Simulation summary

1. YPdSi (yttrium palladium silicide) (Pmmn), r2SCAN-relaxed structure, a < c < b: LAK specific Sharvin conductance, (001) plane 0.199 ×10¹⁵ S/m², specific Sharvin conductance, (100) plane 0.383 ×10¹⁵ S/m², specific Sharvin conductance, (010) plane 0.268 ×10¹⁵ S/m², specific Sharvin conductance, (110) plane 0.370 ×10¹⁵ S/m², specific Sharvin conductance, (101) plane 0.345 ×10¹⁵ S/m², specific Sharvin conductance, (011) plane 0.238 ×10¹⁵ S/m²
2. θ-dinickel silicide, DFT-r2SCAN optimised crystal structure: DFT-HSE06 (remark: the lattice has imaginary phonons at 295 K in one or more functionals) specific Sharvin conductance, (0001) plane 0.891 ×10¹⁵ S/m², specific Sharvin conductance, (101̄0) plane 0.945 ×10¹⁵ S/m², specific Sharvin conductance, (112̄0) plane 0.921 ×10¹⁵ S/m², specific Sharvin conductance, (101̄1) plane 0.936 ×10¹⁵ S/m²
3. NaLi5Sn4 (R3m), r2SCAN structure: r²SCAN + spin-orbit coupling specific Sharvin conductance, (0001) plane 0.182 ×10¹⁵ S/m², specific Sharvin conductance, (101̄0) plane 0.204 ×10¹⁵ S/m², specific Sharvin conductance, (112̄0) plane 0.207 ×10¹⁵ S/m², specific Sharvin conductance, (101̄1) plane 0.202 ×10¹⁵ S/m²
4. Y5Ni2Bi (I4/mcm), r2SCAN structure: DFT-PBEsol specific Sharvin conductance, (001) plane 0.276 ×10¹⁵ S/m², specific Sharvin conductance, (100) plane 0.275 ×10¹⁵ S/m², specific Sharvin conductance, (110) plane 0.260 ×10¹⁵ S/m², specific Sharvin conductance, (101) plane 0.287 ×10¹⁵ S/m², specific Sharvin conductance, (111) plane 0.274 ×10¹⁵ S/m²
5. Lu-Cd compound LuCd₃ (Cmcm), DFT-r2SCAN optimised structure, c_0 < a_0 < b_0: r²SCAN + spin-orbit coupling specific Sharvin conductance, (111) plane 0.529 ×10¹⁵ S/m²
6. TiNiGe (titanium nickel germanide) (Pnma), r2SCAN-relaxed structure, b < a < c: DFT-r2SCAN specific Sharvin conductance, (001) plane 0.0577 ×10¹⁵ S/m², specific Sharvin conductance, (100) plane 0.0436 ×10¹⁵ S/m², specific Sharvin conductance, (010) plane 0.0776 ×10¹⁵ S/m², specific Sharvin conductance, (110) plane 0.0724 ×10¹⁵ S/m², specific Sharvin conductance, (101) plane 0.0522 ×10¹⁵ S/m², specific Sharvin conductance, (011) plane 0.0744 ×10¹⁵ S/m²
7. BaAg2Sn2 (I4/mmm), r2SCAN structure: r²SCAN + spin-orbit coupling specific Sharvin conductance, (001) plane 0.498 ×10¹⁵ S/m², specific Sharvin conductance, (100) plane 0.412 ×10¹⁵ S/m², specific Sharvin conductance, (110) plane 0.404 ×10¹⁵ S/m², specific Sharvin conductance, (101) plane 0.429 ×10¹⁵ S/m², specific Sharvin conductance, (111) plane 0.414 ×10¹⁵ S/m²
8. YRh2Si (P63/mmc), r2SCAN structure: DFT-PBEsol specific Sharvin conductance, (0001) plane 0.476 ×10¹⁵ S/m², specific Sharvin conductance, (101̄0) plane 0.171 ×10¹⁵ S/m², specific Sharvin conductance, (112̄0) plane 0.173 ×10¹⁵ S/m², specific Sharvin conductance, (101̄1) plane 0.223 ×10¹⁵ S/m²
9. Sr-Ag compound SrAg₂ (Imma), structure optimized with r2SCAN, axes chosen so that c > b > a: r²SCAN + spin-orbit coupling specific Sharvin conductance, (111) plane 0.423 ×10¹⁵ S/m²
10. Au-Tl compound AuTl₂ (I4/mcm), DFT-r2SCAN optimised crystal structure: LAK specific Sharvin conductance, (001) plane 0.393 ×10¹⁵ S/m², specific Sharvin conductance, (100) plane 0.434 ×10¹⁵ S/m², specific Sharvin conductance, (110) plane 0.435 ×10¹⁵ S/m², specific Sharvin conductance, (101) plane 0.400 ×10¹⁵ S/m², specific Sharvin conductance, (111) plane 0.411 ×10¹⁵ S/m²
11. Na₃Cu₄S₄ (sodium copper sulfide) (Pbam), DFT-r2SCAN optimised structure, c_0 < a_0 < b_0: LAK specific Sharvin conductance, (111) plane 0.298 ×10¹⁵ S/m²
12. Lu₃Cu₄Si₄ (lutetium copper silicide) (Immm), structure optimized with r2SCAN, axes chosen so that c > b > a: DFT-r2SCAN specific Sharvin conductance, (111) plane 0.316 ×10¹⁵ S/m²
13. Ca-Ni-Ga compound CaNiGa₂ (Cmcm), r2SCAN-relaxed structure, a < c < b: r²SCAN + spin-orbit coupling specific Sharvin conductance, (001) plane 0.673 ×10¹⁵ S/m², specific Sharvin conductance, (100) plane 0.610 ×10¹⁵ S/m², specific Sharvin conductance, (010) plane 0.416 ×10¹⁵ S/m², specific Sharvin conductance, (110) plane 0.596 ×10¹⁵ S/m², specific Sharvin conductance, (101) plane 0.626 ×10¹⁵ S/m², specific Sharvin conductance, (011) plane 0.629 ×10¹⁵ S/m²
14. HfWSi (hafnium tungsten silicide) (Pnma), r2SCAN-relaxed structure, b < a < c: r²SCAN + spin-orbit coupling specific Sharvin conductance, (001) plane 0.290 ×10¹⁵ S/m², specific Sharvin conductance, (100) plane 0.325 ×10¹⁵ S/m², specific Sharvin conductance, (010) plane 0.249 ×10¹⁵ S/m², specific Sharvin conductance, (110) plane 0.266 ×10¹⁵ S/m², specific Sharvin conductance, (101) plane 0.307 ×10¹⁵ S/m², specific Sharvin conductance, (011) plane 0.250 ×10¹⁵ S/m²
15. Pd-Bi compound Pd₃Bi (Pmma), r2SCAN-optimized geometry, lattice parameters a > b > c: DFT-HSE06 specific Sharvin conductance, (001) plane 0.468 ×10¹⁵ S/m², specific Sharvin conductance, (100) plane 0.376 ×10¹⁵ S/m², specific Sharvin conductance, (010) plane 0.332 ×10¹⁵ S/m², specific Sharvin conductance, (110) plane 0.345 ×10¹⁵ S/m², specific Sharvin conductance, (101) plane 0.460 ×10¹⁵ S/m², specific Sharvin conductance, (011) plane 0.407 ×10¹⁵ S/m²
16. LaAlSi₂ (lanthanum aluminum silicide) (P3̄m1), DFT-r2SCAN optimised crystal structure: r²SCAN + spin-orbit coupling specific Sharvin conductance, (0001) plane 0.124 ×10¹⁵ S/m², specific Sharvin conductance, (101̄0) plane 0.383 ×10¹⁵ S/m², specific Sharvin conductance, (112̄0) plane 0.392 ×10¹⁵ S/m², specific Sharvin conductance, (101̄1) plane 0.362 ×10¹⁵ S/m²
17. Ba₇Al₄Ge₉ (barium aluminum germanide) (Fmm2), DFT-r2SCAN optimised structure, c_0 < a_0 < b_0: DFT-PBEsol specific Sharvin conductance, (001) plane 0.185 ×10¹⁵ S/m², specific Sharvin conductance, (100) plane 0.0782 ×10¹⁵ S/m², specific Sharvin conductance, (010) plane 0.0857 ×10¹⁵ S/m², specific Sharvin conductance, (110) plane 0.0837 ×10¹⁵ S/m², specific Sharvin conductance, (101) plane 0.153 ×10¹⁵ S/m², specific Sharvin conductance, (011) plane 0.178 ×10¹⁵ S/m²
18. MoPt2Si3 (Pmc21), r2SCAN structure, axes a < c < b: DFT-HSE06 specific Sharvin conductance, (001) plane 0.341 ×10¹⁵ S/m², specific Sharvin conductance, (100) plane 0.313 ×10¹⁵ S/m², specific Sharvin conductance, (010) plane 0.182 ×10¹⁵ S/m², specific Sharvin conductance, (110) plane 0.299 ×10¹⁵ S/m², specific Sharvin conductance, (101) plane 0.354 ×10¹⁵ S/m², specific Sharvin conductance, (011) plane 0.304 ×10¹⁵ S/m²
19. MnP-type zirconium monotelluride, relaxed using the r2SCAN functional, b the shortest axis and a the longest: DFT-HSE06 specific Sharvin conductance, (111) plane 0.180 ×10¹⁵ S/m²
20. Ca-Ir-Sn compound CaIrSn₂ (Cmcm), r2SCAN-relaxed structure, a < c < b: r²SCAN + spin-orbit coupling specific Sharvin conductance, (001) plane 0.327 ×10¹⁵ S/m², specific Sharvin conductance, (100) plane 0.427 ×10¹⁵ S/m², specific Sharvin conductance, (010) plane 0.272 ×10¹⁵ S/m², specific Sharvin conductance, (110) plane 0.409 ×10¹⁵ S/m², specific Sharvin conductance, (101) plane 0.415 ×10¹⁵ S/m², specific Sharvin conductance, (011) plane 0.325 ×10¹⁵ S/m²
21. AuTe₂Cl (Cmcm), r2SCAN-relaxed structure, a < c < b: r²SCAN + spin-orbit coupling (remark: without dispersion, so weakly bound layers or chains may lie too far apart; its Fermi surface is small, so slight doping could change this greatly) specific Sharvin conductance, (111) plane 0.0531 ×10¹⁵ S/m²
22. Ag₂Te₂O₇ (Imma), r2SCAN-relaxed structure, a < c < b: DFT-r2SCAN (remark: its Fermi surface is small, so slight doping could change this greatly; it has a gap, or nearly one, in some functional, so may be no metal) specific Sharvin conductance, (111) plane 0.0257 ×10¹⁵ S/m²
23. Ca2Cu (Pnma), r2SCAN structure, axes b < a < c: DFT-r2SCAN (remark: without dispersion, so weakly bound layers or chains may lie too far apart) specific Sharvin conductance, (111) plane 0.388 ×10¹⁵ S/m²
24. Mg-Au compound Mg₂Au (Pnma), r2SCAN-relaxed structure, b < a < c: DFT-HSE06 specific Sharvin conductance, (001) plane 0.725 ×10¹⁵ S/m², specific Sharvin conductance, (100) plane 0.669 ×10¹⁵ S/m², specific Sharvin conductance, (010) plane 0.695 ×10¹⁵ S/m², specific Sharvin conductance, (110) plane 0.720 ×10¹⁵ S/m², specific Sharvin conductance, (101) plane 0.662 ×10¹⁵ S/m², specific Sharvin conductance, (011) plane 0.723 ×10¹⁵ S/m²
25. Pt-Cu-Al compound Pt₂CuAl (P4/mmm), DFT-r2SCAN optimised crystal structure: LAK specific Sharvin conductance, (001) plane 0.433 ×10¹⁵ S/m², specific Sharvin conductance, (100) plane 0.343 ×10¹⁵ S/m², specific Sharvin conductance, (110) plane 0.333 ×10¹⁵ S/m², specific Sharvin conductance, (101) plane 0.408 ×10¹⁵ S/m², specific Sharvin conductance, (111) plane 0.385 ×10¹⁵ S/m²
26. NbPS (Immm), structure optimized with r2SCAN, axes chosen so that c > b > a: DFT-PBEsol specific Sharvin conductance, (111) plane 0.418 ×10¹⁵ S/m²
27. Pt-Cu compound Pt₇Cu (Fm3̄m), DFT-r2SCAN optimised crystal structure: DFT-HSE06 specific Sharvin conductance, (001) plane 1.34 ×10¹⁵ S/m², specific Sharvin conductance, (110) plane 1.34 ×10¹⁵ S/m², specific Sharvin conductance, (111) plane 1.27 ×10¹⁵ S/m²
28. Hf-Ga compound HfGa (Pbcm), r2SCAN-optimized geometry, lattice parameters a > b > c: LAK specific Sharvin conductance, (001) plane 0.338 ×10¹⁵ S/m², specific Sharvin conductance, (100) plane 0.117 ×10¹⁵ S/m², specific Sharvin conductance, (010) plane 0.261 ×10¹⁵ S/m², specific Sharvin conductance, (110) plane 0.219 ×10¹⁵ S/m², specific Sharvin conductance, (101) plane 0.307 ×10¹⁵ S/m², specific Sharvin conductance, (011) plane 0.319 ×10¹⁵ S/m²
29. B19 RhMo: RPBE (remark: not checked against measurements; the lattice has imaginary phonons at 295 K in one or more functionals) specific Sharvin conductance, (111) plane 1.22 ×10¹⁵ S/m², direction-averaged specific Sharvin conductance 1.15 ×10¹⁵ S/m²
30. tungsten aluminium boride MAB phase, DFT-r2SCAN optimised structure, c_0 < a_0 < b_0: DFT-PBEsol specific Sharvin conductance, (001) plane 0.327 ×10¹⁵ S/m², specific Sharvin conductance, (100) plane 0.454 ×10¹⁵ S/m², specific Sharvin conductance, (010) plane 0.202 ×10¹⁵ S/m², specific Sharvin conductance, (110) plane 0.445 ×10¹⁵ S/m², specific Sharvin conductance, (101) plane 0.394 ×10¹⁵ S/m², specific Sharvin conductance, (011) plane 0.322 ×10¹⁵ S/m²
31. SrPtSb (strontium platinum antimonide) (P6̄m2), DFT-r2SCAN optimised crystal structure: r²SCAN + spin-orbit coupling (remark: without dispersion, so weakly bound layers or chains may lie too far apart) specific Sharvin conductance, (0001) plane 0.255 ×10¹⁵ S/m², specific Sharvin conductance, (101̄0) plane 0.504 ×10¹⁵ S/m², specific Sharvin conductance, (112̄0) plane 0.524 ×10¹⁵ S/m², specific Sharvin conductance, (101̄1) plane 0.451 ×10¹⁵ S/m²
32. La₃ZrSb₅ (lanthanum zirconium antimonide) (P6₃/mcm), DFT-r2SCAN optimised crystal structure: LAK (remark: without dispersion, so weakly bound layers or chains may lie too far apart) specific Sharvin conductance, (0001) plane 0.304 ×10¹⁵ S/m², specific Sharvin conductance, (101̄0) plane 0.144 ×10¹⁵ S/m², specific Sharvin conductance, (112̄0) plane 0.145 ×10¹⁵ S/m², specific Sharvin conductance, (101̄1) plane 0.270 ×10¹⁵ S/m²